Calculated properties

CoMn3N4 (space group I-42m, #121) | r2SCAN | formation energy: -0.35 eV per atom
Ca2Pd3RhSn4 (space group P-4m2, #115) | r2SCAN | formation energy: -0.68 eV per atom
BaISb (space group Cmcm, #63) | r2SCAN+rVV10 | formation energy: -1.46 eV per atom
Th2TaNbN6 (space group P21/c) | r2SCAN | formation energy: -1.65 eV per atom
Ca9In4H (space group I4/m) | r2SCAN | formation energy: -0.47 eV per atom
Hf5Zr5Ga6 (space group Amm2) | r2SCAN | formation energy: -0.56 eV per atom
FeGeIrMn (space group Pmn2_1, #31) | r2SCAN | formation energy: -0.19 eV per atom
Ge6IrPtS2 (space group P-1, #2) | r2SCAN | formation energy: -0.27 eV per atom